Calculated properties

## GeSi3 (Fmm2)
PBEsol results
lattice parameter along the a axis: 3.884 angstrom
cell length b: 9.455 angstrom
unit-cell edge length c: 9.564 angstrom

## CdO (Fm-3m), P substituting for O, 1 in 16
LDA results
remark: doubtful: it includes the strain energy of another functional's geometry
energy of substitution: 4.34 eV

## W3GeSi5 (Cm)
PET-OMAD-S (machine-learned potential) results
mean atomic volume: 13.6 Å³ per atom

## NbSi3C4 (P3m1), Nb_i^{0} defect, 32-atom cell
PBEsol results
average DOS within approximately ±0.4 eV of the Fermi level: 0.215 states/eV per atom

## Fe2Ni (I4/mmm)
PBE results
magnetic moment: 1.86 μB/atom

## 6H-SiC (P63mc), V substituting for Si (site 2 of 3), 1 in 24
LDA results
remark: doubtful: it includes the strain energy of another functional's geometry
energy of substitution: 2.56 eV

## Ta4As3P (C2), V_Ta^{0} defect (site 2 of 3), 32-atom cell
PBE results
remark: doubtful
theoretical electronic gap between occupied and empty levels: 0.000 eV

## RuIrO4 (Cmmm), P substituting for O (next to 2 Ir and 1 Ru), under -1.5% of biaxial strain in the (100) plane ({110} on the underlying tetragonal axes), 1 in 16
PBEsol results
average DOS within approximately ±0.4 eV of the Fermi level: 0.509 states/eV per atom

## fergusonite yttrium niobate (C2/c), (010) surface plane, 10.9 Å film
PBEsol results
average distance from each atom to its closest neighbor: 1.927 angstrom
separation of the film's two opposite outermost atomic planes: 10.10 angstrom
min. internuclear distance: 1.837 angstrom

## yttrium nitride (P63/mmc), C_N defect, 1 in 24
PBEsol results
energy of substitution: 4.32 eV

## In2AsSb (P3m1), Sb_In^{0} defect (next to 1 As and 3 Sb), 36-atom cell, from the pure elements
r²SCAN results
remark: doubtful
ΔEf: 1.70 eV

## Bi2InSbTe6, Pb_Bi defect (site 1 of 2) in a sheet, 1 in 4
r²SCAN results
remark: doubtful
work function Φ: 5.23 eV

## B4N3As (Pmm2), Zn substituting for B (next to 3 N), 1 in 16
PBE+D3(BJ) results
average DOS within approximately ±0.4 eV of the Fermi level: 0.036 states/eV per atom

## Mg3AsSb (Pmm2)
PBEsol results
VRH shear modulus G: 21.34 GPa
aggregate Young's modulus Y (VRH): 54.85 GPa
polycrystalline Poisson's ratio ν (Hill average): 0.285

## Ge2SiC (P3m1)
GFN1-xTB (tight binding) results
average DOS within approximately ±0.4 eV of the Fermi level: 0.174 states/eV per atom

## NaAgTiWO6 (R3)
PBE results
mean electronic dielectric constant ε∞: 6.438
static refractive index n(0) averaged over directions: 2.537